Calculations on PaSbH2 [R-3m] with r2SCAN meta-GGA yield an average Bader charge of Pa of 1.85 e, an average Bader charge of Sb of -0.77 e and an average Bader charge of H of -0.54 e. With HSE06 hybrid DFT, we obtain for NbK6As3O [P2_13] a calculated energy gap of 1.75 eV. Calculations on C16H14K2N6O5 [C2] with r²SCAN+rVV10 yield an average Bader charge of K of 0.89 e, an average Bader charge of C of 0.36 e, an average Bader charge of O of -1.30 e, an average Bader charge of N of -0.53 e and an average Bader charge of H of 0.16 e. Calculations on LaPt4Si12 [Im-3] with r2SCAN meta-GGA yield a CIE 1976 lightness of 72, a color coordinate a* of -5, a CIELAB b* of -1 and a C* of 5. Calculations on Sn8Au2Pt [C2/m] with r2SCAN meta-GGA yield an imaginary part of the interband dielectric function at 0.5 eV of 120, an imaginary part of the interband dielectric function at 0.75 eV of 82, an imaginary part of the interband dielectric function at 1 eV of 68, an imaginary part of the interband dielectric function at 1.25 eV of 57, an imaginary part of the interband dielectric function at 1.5 eV of 46 and an imaginary part of the interband dielectric function at 2 eV of 26. Calculations on Au6GeBi2 [P-3m1] with r2SCAN meta-GGA yield a reflectance at 450 nm of 66 %, a reflectance at 550 nm of 64 %, a reflectance at 633 nm of 66 % and a reflectance at 650 nm of 65 %. With r2SCAN meta-GGA, we obtain for Ga3CoSc4 [P4/mmm] a bulk modulus B0 of 88 GPa. With r²SCAN+rVV10, we obtain for Pr2Bi [I4/mmm] a number of 5d electrons per praseodymium atom in filled states of 2.3, an EF-referenced center of mass of the occupied Pr 5d partial DOS of -1.50 eV, a number of 6s electrons per bismuth atom in filled states of 1.6, an EF-referenced center of mass of the occupied Bi 6s partial DOS of -11.04 eV, a number of 6p electrons per bismuth atom in filled states of 3.7 and an EF-referenced center of mass of the occupied Bi 6p partial DOS of -2.63 eV. Calculations on ScZrSi2 [Amm2] with r2SCAN meta-GGA yield a ρ × λ (worst axis) of 35.0 ×10⁻¹⁶ Ω m². With r2SCAN meta-GGA, we obtain for Ca2Sr9Ba [P4/mmm] a total magnetic moment per atom of 0.18 μB/atom. With r²SCAN+rVV10, we obtain for PaRbS2 [R-3m] a Pa–S nearest-neighbor distance of 2.80 angstrom and a Rb–S nearest-neighbor distance of 3.28 angstrom. With r2SCAN meta-GGA, we obtain for SnV2Nb [P4/mmm] a plasma frequency ωp of 2.70 eV, an rms Fermi velocity ⟨v_F²⟩^(1/2) of 3.09 ×10⁵ m/s, a ρ·λ of 22.2 ×10⁻¹⁶ Ω m², a minimum plasma energy ħω_p of 2.55 eV, a maximum plasma frequency of 2.77 eV and a ρλ along the most favorable axis of 21.9 ×10⁻¹⁶ Ω m². With r2SCAN meta-GGA, we obtain for RhScP [P2_1/m] a calculated energy gap of 0.00 eV. With r²SCAN shifted to the HSE06 gap, we obtain for ReNa2H9 [Pnma] a direct absorption onset at α = 1 μm⁻¹ of 6.43 eV, a calculated absorption onset relative to the band gap of 0.15 eV, a direct absorption onset at α = 10 μm⁻¹ of 6.70 eV, a direct optical absorption coefficient α at λ = 589 nm of 0.00 per μm and a maximum theoretical PV efficiency for a 0.5-micrometer-thick absorber (direct absorption only) of 0.0 %. Calculations on C8H12NNaO10 [P-1] with r²SCAN+rVV10 yield a cell volume per atom of 9.3 Å³/atom. With r2SCAN meta-GGA, we obtain for Ti2Fe3Ge2 [R3m] a real part of the dielectric function at 633 nm of 13 and an optical dielectric constant (imaginary part, 633 nm) of 22.